DFT results

r2SCAN on r2SCAN+rVV10 geometries predicts that a surface O atom (bonded to 2 Hf, and to Si of the adsorbate; level with the adsorbate-free surface's top heavy atom) beside reacted SiMe3Cl (split into C3H9Si (on O) and Cl (on Hf)) on fluorinated (001) surface of monoclinic HfO₂ with a bridging F coverage of 7.6 nm⁻² (coverage 0.95 × 10¹⁴ cm⁻²) (remark: one of several forms of this termination; the surface is metastable, as it has a lower form; other products may be lower) has a Bader effective charge of oxygen in the ground state of -1.46 e and a Bader charge of O with the core hole (hole charge included) of -0.87 e.
r2SCAN on r2SCAN+rVV10 geometries predicts that an O atom (in O4Ru; bonded to Ru; one of 2 alike) of reacted RuO4 (turned into CH3O4Ru (with CH3 from the slab, on Si)) on amorphous SiO2 with 2.1 OSiMe3 and 2.1 OH per nm² (coverage 0.69 × 10¹⁴ cm⁻²) (remark: one small patch, and a learned potential made the glass; the surface is metastable, as it has a lower form; other products may be lower) has a Bader effective charge of oxygen in the ground state of -0.64 e, a Bader charge of O with the core hole (hole charge included) of -0.43 e and a Bader electrons gained by the adsorbate upon core-hole creation (overestimates the charge transfer) of 0.28.
r2SCAN on r2SCAN+rVV10 geometries gives a surface O atom (bonded to H, and to O of the adsorbate; accepting an H bond from O; 0.2 Å above the adsorbate-free surface's top heavy atom) beside reacted atomic O (turned into HO2 (with OH from the slab, on Al)) on amorphous Al₂O₃ bearing 7.2 OH groups per square nanometer (coverage 0.90 × 10¹⁴ cm⁻²) (remark: one small patch, and a learned potential made the glass; the surface is metastable, as it has a lower form; other products may be lower) a Bader effective charge of oxygen in the ground state of -0.69 e.